DFT results

According to OFR2, CrNi₅ (Cmmm, #65) has a magnetic moment per atom of 0.58 μ_B/atom.

At the LDA level, YCr₂SiP (I4mm, #107) (remark: not the ground state) shows a magnetic moment per atom of 0.41 μ_B/atom.